Simulation summary

PET-OMat-S (machine-learned potential) gives tetragonal WAu₆Sn in P4/mmm a formation energy per atom of 0.28 eV/atom.

DFT-r2SCAN predicts that monoclinic La₃Bi₆SbAs₂ in C2/m ((010) biaxial strain, ε_∥ = +1%, ε_⊥ = 0) has a min. optical phonon freq. at Γ (imag. as negative) of 16.27 1/cm.

OFR2 gives Mg5S4Te in I-4 (remark: doubtful: it includes the strain energy of another functional's geometry) a formation energy per atom of -1.37 eV/atom.

HLE16 gives trigonal BaSr₂Te₃ in P-3m1 a calculated smallest valence-to-conduction band gap at the same k-point of 3.388 eV.

DFT-PBEsol predicts that Ga2B4As3Sb3 in P3m1 (+2% biaxial strain in the (0001) plane, other dimensions held) has a min. optical phonon freq. at Γ (imag. as negative) of 47.92 1/cm.

When unstrained Te (P3121) is measured, the band gap is 0.33 eV (0 K). GW (G₀W₀@r2SCAN) predicts that trigonal tellurium in P3₁21 (ε_[0001] = +1%, uniaxial) has a calculated bandgap energy of 0.93 eV.

DFT (LDA) predicts that orthorhombic titanium(IV) telluride in Fdd2 has a D(E) averaged from about 0.4 eV below to about 0.4 eV above E_F of 0.552 states/eV per atom.

r2SCAN+D3(BJ) gives triclinic ordered Hf₀.₂₅Ti₀.₂₅Zr₀.₅S₀.₅Se₁.₅ in P1 a formation energy per atom of -1.57 eV/atom.